DFT results

Formula, Method, Remark, Result
one Zr atom on free-standing pristine monolayer 1T-PtS2, rev-vdW-DF2 on r2SCAN+rVV10 geometries, not checked against measurements; a trap on the path costs more to leave, barrier to pass through the sheet from where it lands 0.60 eV
one Cu atom adsorbed on 4% biaxially tensile-strained free-standing pristine monolayer h-BN, HSE06+rVV10 on r2SCAN+rVV10 geometries, not checked against measurements, barrier to pass through the sheet from where it lands 5.38 eV
"free-standing h-BN monolayer with one B vacancy and one Na adatom, at 6% biaxial tensile strain", r2SCAN+rVV10, not checked against measurements; leaving the opening costs more, barrier to pass through the sheet from where it lands 1.53 eV
Rh on free-standing divacancy graphene, r2SCAN+rVV10, not checked against measurements; leaving the opening costs more, barrier to pass through the sheet from where it lands 0.70 eV
one Mo atom on free-standing graphene with a trivacancy, rev-vdW-DF2 on r2SCAN+rVV10 geometries, not checked against measurements; may not be converged; leaving the opening costs more, barrier to pass through the sheet from where it lands 0.38 eV
"single Pb atom on free-standing graphene with a four-atom hole made by removing one C and the three atoms bonded to it, whose 6 rim atoms each carry one H", rev-vdW-DF2 on r2SCAN+rVV10 geometries, not checked against measurements, barrier to pass through the sheet from where it lands 1.57 eV
single Pt atom on freestanding 1H-MoS2 monolayer with one S vacancy in the top S layer, rev-vdW-DF2 on r2SCAN+rVV10 geometries, not checked against measurements; assumes that the spin changes freely, barrier to pass through the sheet from where it lands (from above) 5.76 eV; barrier to pass through the sheet from where it lands (from below) 3.13 eV
single Ru atom on freestanding 1T-PtS2 monolayer with two S vacancies at nearest sites on opposite faces, r2SCAN+rVV10, not checked against measurements; the empty opening is metastable; a trap on the path costs more to leave; assumes that the spin changes freely; leaving the opening costs more, barrier to pass through the sheet from where it lands 1.17 eV
one Nb atom on free-standing pristine monolayer 1H-MoTe2, RPBE on r2SCAN+rVV10 geometries, not checked against measurements; the top is a crossing of two electronic states; a trap on the path costs more to leave; assumes that the spin changes freely, barrier to pass through the sheet from where it lands 0.66 eV
lone manganese adatom on suspended monolayer 1H-MoTe2 with a molybdenum monovacancy, rev-vdW-DF2 on r2SCAN+rVV10 geometries, not checked against measurements; a trap on the path costs more to leave; leaving the opening costs more, barrier to pass through the sheet from where it lands 0.43 eV
single Rh atom on freestanding 1T-HfSe2 monolayer with two Se vacancies at nearest sites on opposite faces, r2SCAN+rVV10, not checked against measurements; the empty opening is metastable; assumes that the spin changes freely; leaving the opening costs more, barrier to pass through the sheet from where it lands 1.32 eV
one Cu atom on free-standing monolayer InSe with one Se vacancy in the upper face, RPBE on r2SCAN+rVV10 geometries, "not checked against measurements; a trap on the path costs more to leave; from below, a trap on the path costs more to leave; leaving the opening costs more", barrier to pass through the sheet from where it lands (from above) 0.73 eV; barrier to pass through the sheet from where it lands (from below) 0.51 eV
single gold adatom on suspended monolayer GaS without defects, rev-vdW-DF2 on r2SCAN+rVV10 geometries, not checked against measurements; a trap on the path costs more to leave, barrier to pass through the sheet from where it lands 1.13 eV
"Cu adatom on free-standing 1H-WS2 monolayer with a WS_3 vacancy cut from the upper face, one W removed with three of its S neighbours", r2SCAN+rVV10, not checked against measurements; leaving the opening costs more, barrier to pass through the sheet from where it lands (from above) 0.07 eV; barrier to pass through the sheet from where it lands (from below) 0.00 eV
single Au atom on freestanding 1H-MoSe2 monolayer with one Se vacancy in the top Se layer, HSE06+rVV10 on r2SCAN+rVV10 geometries, not checked against measurements, barrier to pass through the sheet from where it lands (from above) 5.32 eV; barrier to pass through the sheet from where it lands (from below) 2.75 eV
one Bi atom on free-standing graphene with a Stone-Wales defect, rev-vdW-DF2 on r2SCAN+rVV10 geometries, not checked against measurements, barrier to pass through the sheet from where it lands 8.30 eV